Formula & System & Functional & Remark & Average P–host bond length in the topmost atomic layer [Å] & d$_{mean}$ of the P–host bonds, P in the 2nd atomic layer [Å] & Mean P–host bond distance with P in the 3rd atomic layer [Å] & Mean length of the P atom's bonds to the host (in the fourth atomic layer) [Å] & Average bond length between a P atom in the sixth atomic layer and its host neighbors [Å] & Mean length of the P atom's bonds to the host (in the top atomic layer, without that site's Cl) [Å] \\
\hline
Cl-covered Si(110) & neutral P atom on Si's site, 1.25 nm² cell & r2SCAN+rVV10 & includes the strain of a crowded layer & 2.31 & 2.32 & 2.34 & 2.35 & 2.35 & 2.26 \\